compound; space group; method; mass-specific isochoric heat capacity at 298 K [kJ/(kg K)]
monoclinic Ca4VF10; C2/m; r2SCAN+U; 0.811
K4P2S6·4H2O; P21/c; r2SCAN meta-GGA; 0.854
CaMn2As2; P-3m1; r2SCAN meta-GGA; 0.393
rhombohedral MgHgSeS; R3m; r2SCAN+rVV10; 0.276
tetragonal LaBiCu2O2S2; P4mm; r2SCAN meta-GGA; 0.316
orthorhombic Sr2SiSe4; Ama2; r2SCAN+rVV10; 0.314
tetragonal Cu2InAlTe4; I-4; r2SCAN+rVV10; 0.244
FeAs2; Pnnm; r2SCAN meta-GGA; 0.327
Zr2Pd2GaBi; I-42d; r2SCAN meta-GGA; 0.212
orthorhombic Sr3O2(SO4); Cmc21; r2SCAN meta-GGA; 0.479
monoclinic Sr4PbI4; C2/m; r2SCAN+rVV10; 0.208
rhombohedral Rb2Hf3OF12; R-3m; r2SCAN meta-GGA; 0.397
triclinic AgCrF6; P-1; r2SCAN+U; 0.599
Tb2NiMnO6; P21/c; r2SCAN+U; 0.365
orthorhombic SrLaGa3O7; Cmm2; r2SCAN meta-GGA; 0.426
orthorhombic BaCa3Ge2; Pmc21; r2SCAN meta-GGA; 0.359
SrCrO4; P21/c; r2SCAN meta-GGA; 0.543
orthorhombic Na2GeO3 (sodium metagermanate); Cmc21; r2SCAN meta-GGA; 0.705
monoclinic Ba(SCN)2 (barium thiocyanate); C2/c; r2SCAN meta-GGA; 0.518
AgGaSnS4; I-4; r2SCAN+rVV10; 0.372
CdIn2GeN4; I-42m; r2SCAN meta-GGA; 0.321
orthorhombic Mg4Se3S; Pmn21; r2SCAN+rVV10; 0.494
monoclinic CaSnS2; P21/m; r2SCAN+rVV10; 0.420
monoclinic Ba3Se2S; C2/c; r2SCAN+rVV10; 0.242